- Hf$_3$MoAs$_6$ (space group Pmc2$_1$, orthorhombic): r2SCAN+rVV10 formation energy -0.74 eV/atom
- Ti4MoNi3 (space group P4/mmm): DFT-r2SCAN formation energy -0.32 eV/atom
- Nb$_4$Fe$_4$BeAl$_{15}$ (space group P$\bar{4}$m2, tetragonal): DFT-r2SCAN formation energy -0.36 eV/atom
- Y2MgO4 (space group Pbca): DFT-r2SCAN formation energy -3.44 eV/atom
- NiCoIr$_2$O$_6$ (space group Pmn2$_1$, orthorhombic): r2SCAN+U formation energy -1.08 eV/atom
- Pt$_4$CuSb$_3$ (space group P1, triclinic): r2SCAN+rVV10 formation energy -0.19 eV/atom
- SnIrO4 (space group Cmmm): r2SCAN+rVV10 formation energy -1.37 eV/atom
- spinel cobalt dioxide: r2SCAN+U formation energy -0.78 eV/atom
- Li$_3$Ni$_{10}$Mn$_2$O$_{16}$ (space group P222$_1$, orthorhombic): r2SCAN+U formation energy -1.49 eV/atom
- Ag3PtSbTe4 (space group P63/mmc): r2SCAN+rVV10 formation energy -0.04 eV/atom
- Ir2Si3 (space group Pnma): DFT-r2SCAN formation energy -0.62 eV/atom
- VMoF$_8$ (space group C2/m, monoclinic): r2SCAN+U+rVV10 formation energy -2.83 eV/atom
- Ti3VMn2C (space group Fd-3m): DFT-PBEsol formation energy -0.39 eV/atom
- ZrSnGe$_2$ (space group C2/m, monoclinic): DFT-r2SCAN formation energy -0.40 eV/atom
- BaAg$_2$MnO$_6$ (space group P2$_1$/m, monoclinic): DFT-r2SCAN formation energy -1.27 eV/atom
- TbZrVO6 (space group P-1): DFT-r2SCAN formation energy -3.42 eV/atom
- NaC$_2$O$_2$ (space group P2$_1$/c, monoclinic): DFT-r2SCAN formation energy -1.07 eV/atom
- BaCrMoTe$_4$ (space group P1, triclinic): DFT-r2SCAN formation energy -0.80 eV/atom
- Co$_2$HfSnO$_6$ (space group I4$_1$22, tetragonal): r2SCAN+U+rVV10 formation energy -2.14 eV/atom
- Ga$_4$Ge$_3$ (space group C2/m, monoclinic): DFT-r2SCAN formation energy 0.03 eV/atom
- ZrOs$_8$B (space group P$\bar{3}$1m, trigonal): DFT-r2SCAN formation energy 0.06 eV/atom
- Ti2FeN (space group P4/nmm): DFT-r2SCAN formation energy -1.07 eV/atom
- CaCuSnS$_2$ (space group P2$_1$/m, monoclinic): DFT-r2SCAN formation energy -1.13 eV/atom
- iridium sesquioxide (space group P$\bar{1}$, triclinic): DFT-r2SCAN formation energy -0.78 eV/atom